| Formula | Space group | Functional | Remark | Result |
|---|---|---|---|---|
| CaYAsS | R3m | r2SCAN | - | hole mass (harmonic mean over directions) 0.407 m_e; shear modulus (Hill average) 46.72 GPa; Young's modulus (Hill average) 113.5 GPa; elastic constant C11 129.2 GPa; elastic constant C12 34.34 GPa; elastic constant C13 38.63 GPa |
| CdHgZn2Te4 | I-4 | PBEsol | - | hole mass (harmonic mean over directions) 0.106 m_e; shear modulus (Hill average) 18.56 GPa; Young's modulus (Hill average) 49.06 GPa; highest zone-centre vibration of the computed cell 183.3 cm⁻¹; energy of mixing from HgZnTe2 and CdZnTe2 in the I-42d structure 0.589 meV/atom; Poisson's ratio (Hill average) 0.322 |
| ordered Ba0.5Ca0.5Zn2O3 | C2/m | r2SCAN | doubtful | hole mass (harmonic mean over directions) 1.073 m_e |
| Y2Si2O7 | P43212 | TM | - | hole mass (harmonic mean over directions) 3.507 m_e |
| Ag2Al6As3PTe4 | Fmm2 | r2SCAN | - | hole mass (harmonic mean over directions) 0.681 m_e; energy of mixing from AgAl3As2Te2 and AgAl3P2Te2 in the P-4m2 structure 0.794 meV/atom |
| K2CdGeSe4 | I-42m | PBEsol | - | hole mass (harmonic mean over directions) 0.873 m_e |
| BaSb2B2O7 | R32 | r2SCAN | - | hole mass (harmonic mean over directions) 1.122 m_e |
| ordered GaTe0.625Se0.25S0.125 | Pm | rev-vdW-DF2 | - | hole mass (harmonic mean over directions) 0.196 m_e; energy of mixing from Ga8Te5Se3 and Ga8Te5S3 in the Pm structure 1.729 meV/atom |